{"compound": "lanthanum interfacial diffusion at the coincidence-lattice interface of Rh(111) against Al-terminated Al₂O₃(0001) in its α phase", "system": "3:1 supercell match, relative rotation 30°, with the strain (-2.2% and -2.2%) applied to Al₂O₃", "method": "RPBE", "remark": "the same calculation in r2SCAN missed its lab check; an idealized interface; the cell's two interfaces act on each other across the thin layer", "relative energy of substitutional La, referenced to the most stable La state there [eV]": 0.61, "relative stability of the La_Rh–V_Rh pair (energy above the most stable La state there) [eV]": 0.00}